formula & symmetry & case & experiment & method & remark & net magnetization [Bohr magnetons per atom] \\
\hline
ErTlSe2 & R-3m & - & - & GGA-PBEsol & - & 0.7 \\
Co2NdB2 & I4/mmm & - & saturation moment per atom 0.252 μB & PBEsol+SOC & - & 0.6 \\
CoNiCu$_5$ & C2/c & - & - & HISS & - & 0.4 \\
K2NiCl4 & I4/mmm & (001) surface, 15.0 Å film & - & r²SCAN & - & 0.3 \\
H$_2$V$_2$O$_5$(100) & C2/m & thickness t = 11.9 Å & - & HSE & - & 0.2 \\
Co$_2$PtNi$_2$(001) & C2/m & thickness t = 12.1 Å & - & HSE & doubtful: the run may have ended in a false, metastable or unconverged electronic or spin state & 1.2 \\
KGdS$_2$(11$\bar{2}$0) & R$\bar{3}$m & thickness t = 8.1 Å & - & r²SCAN & - & 1.8 \\
CuTaVO$_6$ & P1 & - & - & MVS & not the ground state & 0.1 \\